Calculated properties

Ba2MgAu in P4/mmm, (110) surface, 5.7 Å film by rev-vdW-DF2 => WF 2.47 eV
Mo₂VO₆ (molybdenum vanadium oxide) in P4₂/mnm, No. 136 by BEEF-vdW => electronic density of states near the Fermi level (within about 0.4 eV) 0.513 states/eV per atom, electron spin polarization in an energy window around E_F 32.37 %, highest spin moment of any atom 1.214 μB
Cd₃HgZn₂S₆ (cadmium mercury zinc sulfide) in P3m1, No. 156, sulfur-site nitrogen (N_S) (site 5 of 6), 1 of 18 replaced by DFT-HSE06 (remark: doubtful: it includes the strain energy of another functional's geometry) => substitution energy E_sub 4.57 eV
La₂CrNiO₆ (lanthanum chromium nickel oxide) in R3̄, No. 148 by DFT-PBEsol => total magnetic moment per atom 0.40 μB per atom
Ba-Pt-Ga compound BaPt₂Ga₂ in P4/nmm, No. 129 by r²SCAN+SOC => electronic density of states near the Fermi level (within about 0.4 eV) 0.505 states/eV per atom
Ti-Nb-Mo compound TiNb₂Mo₃ in Cmm2, No. 35, (010) slab, t_film = 6.8 Å by DFT-r2SCAN => electronic density of states near the Fermi level (within about 0.2 eV) 1.257 states/eV per atom
Ca₃InN₃ (calcium indium nitride) in P6₃/m, No. 176, (0001) slab, t_film = 12.5 Å by r²SCAN+SOC => ionization energy 4.07 eV
Ru₂SrGeAs in I4mm, No. 107 by r²SCAN+rVV10 => average volume per atom 18.9 Å^3/atom
TaNb₂Ge₆ (tantalum niobium germanide) in C222, No. 21, (001) slab, t_film = 13.5 Å by r²SCAN+D3(BJ) => electronic density of states near the Fermi level (within about 0.2 eV) 0.620 states/eV per atom
Fe-Co compound Fe₅Co₄ in I4/mmm, No. 139 by DFT-PBEsol => incompressibility 219 GPa
gamma-TiAl in P4/mmm, Na substituting for Ti, 1 in 16 by TASK => electronic density of states near the Fermi level (within about 0.4 eV) 0.723 states/eV per atom
TiMo2S3Se3 in Cm, sheet, 1 layer by rVV10 => cleavage energy E_cl 0.47 J/m^2
Mo-Ag compound Mo₅Ag in P2/m, No. 10 by EAM (force field) => average volume per atom 16.1 Å^3/atom
Rb₂K₂BeAs₂ (rubidium potassium beryllium arsenide) in R3̄m, No. 166, (112̄0) slab, t_film = 5.7 Å by DFT-r2SCAN => ionization energy 1.82 eV
Fr₄OCl₂, (100)-cut slab, about 14 Å thick, orientation given in the ordered crystal's axes, with rubidium in place of the outermost francium by HISS+SOC => theoretical electronic band gap 1.81 eV
Y-Pd-Cu compound Y₃PdCu₂ in P4/mmm, No. 123, neutral missing copper atom (V_Cu), 24-atom simulation cell by DFT-HSE06 => electronic density of states near the Fermi level (within about 0.4 eV) 0.626 states/eV per atom